Computed values

| compound | space group | case | theory | electron affinity [eV] |
|---|---|---|---|---|
| Al3O3(PO4) | R3m | (11-20) surface, ending in AlO over O, from the bulk band edges | r2SCAN meta-GGA | 1.9 |
| filled skutterudite UFe4P12 | - | (310) surface, ending in P over 2 P and 2 P, from the bulk band edges | r2SCAN meta-GGA | 4.5 |
| ordered Cd$_{0.5}$Zn$_{0.5}$S | I$\bar{4}$2d, #122 | (110)-oriented surface, outermost layer S, subsurface CdZn, from the bulk band edges | HSE06 hybrid DFT | 4.1 |
| K$_2$LiAlP$_2$ | Ibam, #72 | (101)-oriented surface, outermost layer KP, subsurface LiAl, from the bulk band edges | r2SCAN meta-GGA | 1.3 |